| compound | symmetry | functional | frequency of the lowest Γ-point optical mode (negative values denote imaginary frequencies) [1/cm] |
|---|---|---|---|
| MgCaSb₂ | Pmmn, orthorhombic | PBEsol | 43.99 |
| ordered Mg₀.₈Cd₀.₂Te | R3m, rhombohedral | PET-MAD-S 1.6 (machine-learned potential) | 22.89 |